Q: What does DFT (r2SCAN) give for Ba2SrTaO6 [P2_1/c]?
A: The unsigned quadrupole coupling constant (QCC) of Sr is 17.9 MHz, the highest Sr NQR frequency is 2.85 MHz, the Ta-site V_zz is -4.02 ×10²¹ V/m², the EFG asymmetry (Ta) is 0.88, the unsigned quadrupole coupling constant (QCC) of Ta is 308 MHz and the highest Ta NQR frequency is 60.6 MHz.

Q: What does DFT (r2SCAN) give for Sc3AsS2 [P-3m1]?
A: The unsigned quadrupole coupling constant (QCC) of S is 1.13 MHz and the highest S NQR frequency is 0.566 MHz.

Task: estimate the DFT (r2SCAN) result for CrTi3S6 [R-3].
Answer: unsigned quadrupole coupling constant (QCC) of S 4.85 MHz and highest S NQR frequency 2.56 MHz

Task: estimate the DFT (r2SCAN) result for CuSbOSe [Aem2].
Answer: unsigned quadrupole coupling constant (QCC) of Sb 273 MHz, highest Sb NQR frequency 81.2 MHz, O-site V_zz 8.56 ×10²¹ V/m², EFG asymmetry (O) 0.66, unsigned quadrupole coupling constant (QCC) of O 5.30 MHz and highest O NQR frequency 1.48 MHz